near-interfacial Si-site C in the SiO2/4H-SiC(1-100) system (1.1 Å into the 4H-SiC from interface 1, at a site bonded to 3 C + 1 O) was studied in HSE06 (remark: one site in one model), where its total spin magnetic moment (q = 0) equals 0.00 μB, its length of the shortest bond formed by the C atom, with O, charge state 0 equals 1.446 Å and its IAO charge of the C atom, charge state 0 equals 0.28 e. The reaction SnH4(g) + H* → SnH3* + H2(g) (exchange with a surface group; the two bonds swap partners) at a surface Ge atom on hydrogen-covered germanium (111) surface (1.25 nm² supercell) was studied in transition-state theory on RPBE//r2SCAN+rVV10 (remark: not checked against measurements), where its log10(rate/s⁻¹) per free site from the gas at 1 Torr, 300 °C equals -11.9, its log10(rate/s⁻¹) per free site from the gas at 1 Torr, 400 °C equals -9.6 and its log10(rate/s⁻¹) per free site from the gas at 1 Torr, 500 °C equals -7.8. gaseous GeHMe2Cl (name: chlorodimethylgermane) was studied in r2SCAN-D4//ωB97X-D3(BJ) (remark: not checked against measurements; the ion is at best metastable; a dipole-bound anion wouldn't show in this basis), where its adiabatic electron affinity (EA_a) equals -0.06 eV. ZrCl4 on amorphous SiO2 with 4.1 Si-CH3 groups/nm² (coverage 0.69 per nm², reacted: split into ZrCl3 (on O) and Cl (on Si), 1 Zr-Cl bond opened) was studied in rev-vdW-DF2//r2SCAN+rVV10 (remark: not checked against measurements; one small patch, and a learned potential made the glass; other products may be lower), where its reactive adsorption energy from the gas (negative if exothermic) equals -1.29 eV. Within PBEsol, interstitial N at the (111) twin boundary in MnP-type NiSi (one solute atom per 1.14 nm²) (remark: not checked against measurements) is found to have an E_seg,min (bulk interstitial reference in NiSi, negative = bound) of -1.20 eV. The aluminum–fluorine complex (Al_{Ga}–F_{O}) in monoclinic IGZO (InGaZnO4) [P2/m, #10] (Ga and Zn ordered in rows, charge +1, on the O site with 1 Ga at 1.94 Å and 3 In at 2.21 to 2.23 Å, atom: F with 1 Al at 2.04 Å and 3 In at 2.39 to 2.43 Å, part of the defect) was studied in HSE06 ΔSCF on r2SCAN geometries (remark: such values missed their lab check, which had only other elements), where its F 1s core-level binding energy shift relative to substitutional F on the O site in charge state +1 equals -0.05 eV. Within PBEsol on rescaled r2SCAN geometries, a free-standing 0.57 nm diameter [010] nanowire of orthorhombic titanium disilicide (TiSi2) [Fddd, #70] (a < b < c setting, 15 atoms per wire unit cell, composition Ti5Si10) (remark: not checked against measurements; partly reconstructed from the ideal cut) is found to have an E − E_bulk per atom at 0 K of 1.235 eV atom⁻¹ and an excess energy normalized by the nominal surface area at 0 K of 2.03 J/m². N on O's site in amorphous In-Ga-Zn oxide (In:Ga:Zn = 3:1:2) (at an O site originally bonded to Zn at 1.94 Å, Ga at 1.95 Å, Zn at 2.06 Å, In at 2.24 Å) was studied in HSE06 (remark: a learned potential made the glass; not checked against measurements, and a related check on crystals missed; a single hole may be bound too weakly; one site in one model; may include the glass's own relaxation), where its donor level (+1/0) below Ec equals 0.21 eV, its acceptor level (0/-1) below Ec equals 1.25 eV, its donor level (+1/0) above Ev equals 1.86 eV and its acceptor level (0/-1) above Ev equals 0.83 eV. rupture of the In–P bond of In(OH)2(H2O)-PH2 (a molecular model of InP) on attack by acetic acid in water (pathway with the entering group first bound to the metal, at 1 M etchant with 3 more explicit waters) was studied in ωB97M-V/C-PCM//B3LYP-D4 (remark: this method missed its lab check; includes the metal's uptake of water; the metal may hold too few waters), where its G_rel of the reactant complex (RC) at 25 °C, with the infinitely separated reactants set to zero equals -17.0 kJ mol⁻¹, its Gibbs energy of the first transition state relative to the separated reactants (2 In-O bonds form, 25 °C) equals 41.5 kJ/mol, its ΔG of the first intermediate (bond unbroken, new non-aqua ligand on the metal) vs. separated reactants at 25 °C equals -57.5 kJ mol⁻¹, its Gibbs free energy of TS2 (3 H transfers) relative to the separated reactants at 25 °C equals 52.1 kJ mol⁻¹, its free energy of intermediate 2, with the bond unbroken and a new non-aqua ligand on the metal centre, relative to the isolated reactants at 25 °C equals -20.2 kJ mol⁻¹ and its G(TS3, In-O breaking) − ΣG(isolated reactants) at 25 °C equals -2.5 kJ mol⁻¹. Within a collision-limit estimate on r2SCAN-D4//PBE0-D3(BJ), the gas-phase reaction COF2 → COF + F (remark: not checked against measurements) is found to have a log10(k∞,max/s⁻¹) at 200 °C of -37.5, a log10(k∞,max/s⁻¹) at 300 °C of -27.9 and a log10(k∞,max/s⁻¹) at 400 °C of -21.1. rhombohedral lithium niobate (LiNbO3) [R3c, #161] (LiNbO3-type crystal, [0001] tensile test, cell otherwise free to relax) was studied in r2SCAN, where its Li-O bond length (most elongated bond of this type) under a tensile strain of 0% equals 2.238 Å, its Li-O bond length (most elongated bond of this type) under a tensile strain of 1% equals 2.238 Å, its Li-O bond length (most elongated bond of this type) under a tensile strain of 2.5% equals 2.240 Å, its Li-O bond length (most elongated bond of this type) under a tensile strain of 5% equals 2.250 Å, its Li-O bond length (most elongated bond of this type) under a tensile strain of 7.5% equals 2.270 Å and its Li-O bond length (most elongated bond of this type) under a tensile strain of 10% equals 2.291 Å. Within r2SCAN+rVV10, the etch step (*Si)(*SiH)2SiF + HCl(g) → (*SiH)2SiClF + *SiH (HCl breaking the Si-Si back bond) on H/Si(110) at a coverage of one H on every top-layer Si atom (cell area 1.25 nm²) is found to have an outward dipole moment of the cell at the TS relative to the unreacted surface of -0.17 e Å, a q_Hirshfeld(reacting Cl, TS) of -0.04 e, a q_Hirshfeld(reacting H, TS) of 0.00 e and a dipole change Δμ per cell along the outward surface normal (adsorbed-product state minus starting surface) of -0.16 e Å. P-doped Ru(10-10) (one substitutional dopant, site 0.7 Å below the surface) (off-site relaxation of P) was studied in RPBE on rescaled rev-vdW-DF2 geometries (remark: the same calculation in rev-vdW-DF2 missed its lab check on pure metals), where its energy change on replacing one ruthenium atom with phosphorus drawn from gaseous PH3 less 3/2 H2, the removed atom going to solid ruthenium equals -1.05 eV and its segregation energy E_seg with respect to the same type of site at a depth of 4.6 Å (negative if this site is favoured) equals -1.80 eV. a pair of neutral C and La atoms in vacuum (lowest-energy electronic state found) was studied in scalar-relativistic r2SCAN, where its energy of the highest occupied orbital at an internuclear distance of 0.45 Å equals -2.89 eV, its energy of the highest occupied orbital at an internuclear distance of 0.5 Å equals -3.15 eV, its energy of the highest occupied orbital at an internuclear distance of 0.6 Å equals -3.26 eV, its energy of the highest occupied orbital at an internuclear distance of 0.7 Å equals -2.86 eV, its energy of the highest occupied orbital at an internuclear distance of 0.8 Å equals -2.61 eV and its energy of the highest occupied orbital at an internuclear distance of 0.9 Å equals -2.56 eV. Within RPBE//rev-vdW-DF2, the reaction Zr(N(CH3)2)2(Cp)* → Zr(N(CH3)2)(Cp)* + N(CH3)2* on Si-terminated ZrSi2(021) (axes c < a < b) (remark: the barrier may be far too high, as the path may not begin at the reactant's lowest pose; the top lies below the separated reactants or products) is found to have an activation energy (Ea) relative to the adsorbed reactant state of -0.01 eV. an adlayer of Cp on Co(0001) (supercell area of 1.33 nm²) was studied in optB88-vdW//rev-vdW-DF2 (remark: not checked against measurements; at best metastable in rev-vdW-DF2), where its adlayer formation energy per adsorbate at 3.8/nm², with gaseous CH4 and H2 as reference states equals 5.12 eV. the second intermediate in the aqueous cleavage of the Si-Si bond of Si(OH)2-Si on an edge of a ten-atom cage cut from silicon and capped with H, as on a (100) face (a cluster model of silicon) by F⁻ (3 further explicit waters, etchant at 1 mol/L, associative path; at this point: with the bond broken and a new group on the center) was studied in B3LYP-D4/C-PCM, where its Si(central)–Si(leaving) bond length equals 4.295 Å, its internuclear separation R(Si–F) of the new bond equals 1.631 Å and its angle θ between the newly formed bond and the bond to the leaving group (LG) equals 121 °. a vacuum-separated Hf0.5Zr0.5O2 (011) slab containing 8 cation planes and constructed from the non-centrosymmetric orthorhombic structure (space group Pca2_1) (polar axis c, Hf and Zr in alternate planes, with 1 × (3 O replaced by 2 N) on each face per 37 Å² cell) was studied in r2SCAN+rVV10 (remark: not checked against measurements), where its layer-resolved ECoN, cation layer 7 from the positive (P+) polar surface equals 6.3 and its layer-resolved ECoN, cation layer 8 from the positive (P+) polar surface equals 4.8. the gas-phase electron-impact dissociative ionization e + SiCl2(NH2)2 → SiCl(NH2)2⁺ + Cl + 2e was studied in CCSD(T)//ωB97X-D3(BJ) (remark: not checked against measurements), where its thermochemical reaction threshold ΔE(0 K) equals 11.11 eV. Within HSE06, oxygen-site carbon in α-tellurium dioxide [P41212, #92] (remark: this charge state isn't settled) is found to have a nearest-neighbour C–O distance, charge state +4 of 1.23 Å, a C displacement from the ideal lattice site, charge state +4 of 1.24 Å, a nearest-neighbour C–O distance, charge state +2 of 1.18 Å, a C displacement from the ideal lattice site, charge state +2 of 0.57 Å, a nearest-neighbour C–O distance, charge state 0 of 1.21 Å and a C displacement from the ideal lattice site, charge state 0 of 0.14 Å. Within r2SCAN, tetragonal Ga3Re [P42/mnm, #136] (geometry optimized at the r²SCAN level) is found to have a ρ₀λ product along a (constant mean free path approximation) of 32.0 ×10⁻¹⁶ Ω m², a ρλ along the c axis at constant λ of 30.7 ×10⁻¹⁶ Ω m² and a resistivity × mean free path (constant MFP, based on direction-averaged conductivity) of 31.5 ×10⁻¹⁶ Ω m². Tricarbonyl(trimethylenemethane)ruthenium adsorbed on a full inhibitor layer of ethanol (bound by EtOH → C2H5O* + ½ H2; 6.7 per nm²), less one molecule per cell, on bare TiN(100) slab (surface cell area 1.78 nm²) was studied in transition-state theory on r2SCAN+rVV10 (remark: not checked against measurements; with estimated vibrations), where its Arrhenius E_des for intact molecular desorption at 250 °C equals 0.49 eV, its log10 of the prefactor of molecular desorption in s⁻¹ at 250 °C equals 17.6, its log10 k_des (k_des in s⁻¹) for desorption of the intact molecule at 150 °C equals 11.7 and its log10 k_des (k_des in s⁻¹) for desorption of the intact molecule at 250 °C equals 12.9. the aqueous Si(OSiH3)2(NH2)-OSiH3 + HF reaction (Si–O cleavage, silicon oxynitride cluster model) (explicit solvation by 3 further H2O, 1 mol dm⁻³ etchant, by an associative mechanism) was studied in ωB97M-V/SMD//B3LYP-D4 (remark: this method missed its lab check; the vibrations don't confirm a saddle), where its relative electronic energy of TS4 (Si–O bond breaking, separated reactants set to zero) equals -67.5 kJ mol⁻¹. Within DD-r2SCAN, the oxygen–zinc complex (O_{P}–Zn_{Ga}) in zinc-blende gallium phosphide [F-43m, #216] (total magnetic moment 1 μB for q = -1 and 0 μB for q = -2) (remark: one charge is never the lowest (negative U); the pair isn't bound at some charges) is found to have a double acceptor level (-1/-2) above Ev of 1.94 eV and a double acceptor level (-1/-2) below Ec of 0.42 eV. Fe on Al's site in α-Al2O3 [R-3c] (charge -2, spin 3/2, about C3 symmetry, nucleus: Al with 6 O at 1.89 to 1.93 Å, 2.77 Å from the atom with the most spin) was studied in r2SCAN on HSE06 geometries, where its ²⁷Al nuclear quadrupole coupling constant (NQCC) equals 1.26 MHz and its site spin magnetisation (Voronoi-cell integration) equals 0.001 electrons. Within ωB97X-D3(BJ), the transition state of the gas-phase ligand exchange Mo(N(CH3)2)4 + BH3 → MoH(N(CH3)2)3 + BH2N(CH3)2 (step 2 of 2 on the singlet surface) is found to have a r_B–N (bond formed during the reaction) of 1.40 Å and a Mayer bond order of the B–N bond formed in the reaction of 1.32. a free-standing (010) film of 6 cation layers cut from monoclinic (P21/c) ZrO2 (1×2 cell, bare) was studied in one-shot HSE06 on r2SCAN+rVV10 orbitals and geometries (remark: this method missed its lab check; the k-mesh can miss a band edge), where its E_vac − E_VBM(bulk) averaged over both surfaces equals 8.82 eV. Within DD-r2SCAN, the carbon–hydrogen complex (C_{O}–H_{i}) in monoclinic hafnium oxide (O site with Hf coordination number 3 and average bond distance 2.08 Å, supercell moment 0 μB for charge +1, 1 μB for charge 0) (remark: it has rearranged away from the named sites; a lower electronic state was found; one charge is never the lowest (negative U); one vibration describes it poorly; such values missed their lab check) is found to have a HR factor, q = +1, starting at the q = 0 geometry of 32, a 1D effective phonon energy ħΩ, charge +1, +1/0 CCD of 71 meV and a 1D effective phonon energy ħΩ, charge 0, +1/0 CCD of 50 meV. an excess oxygen atom in a-Ru72B28 (no ZPVE, mean of per-cell values) was studied in RPBE on rescaled r2SCAN geometries (remark: not checked against measurements; a learned potential made the glass), where its lowest site solution energy per atom referenced to gaseous O2 in its triplet state equals -0.20 eV. Within r2SCAN+rVV10, the perovskite compound CaTiO3 ((111) film clamped to the lattice of SrRuO3, space group Pc, pseudocubic axes a ≤ b ≤ c) (remark: not checked against measurements) is found to have an average a-axis polar displacement of titanium atoms of 0.049 Å, a mean Ti polar displacement ⟨ub⟩ of 0.049 Å and an avg. Ti polar shift ∥ c of 0.094 Å. Within detailed balance with unit sticking on optB88-vdW//rev-vdW-DF2, Al(Me-amd)Cl2 adsorbed on Al-terminated θ-CuAl2(001) (Me-amd: N,N'-dimethylacetamidinate) (remark: the same calculation in rev-vdW-DF2 missed its lab check on binding energies) is found to have a log10 of the desorption rate constant in s⁻¹ at 200 °C of 0.5, a log10 of the desorption rate constant in s⁻¹ at 300 °C of 4.1 and a log10 of the desorption rate constant in s⁻¹ at 400 °C of 6.7. wurtzite Ga0.75Sc0.25N with Gd on 16.7% of the cation sites (stress-free, one quasi-random Ga28Sc12Gd8N48 cell) was studied in r2SCAN+rVV10, where its average Bader charge per Ga atom equals 1.62 e, its average Bader charge per Gd atom equals 1.88 e, its average Bader charge per Sc atom equals 1.89 e and its average Bader charge per N atom equals -1.73 e.